Computed values

| crystal | method | valence band step from InGaN2 to BN [eV] | conduction band step from InGaN2 to BN [eV] |
|---|---|---|---|
| hexagonal boron nitride (0001) on an orthorhombic InGaN2(010) [wurtzite (10-10)] substrate | r2SCAN+rVV10 with HSE06 band edges | -0.497 | 3.43 |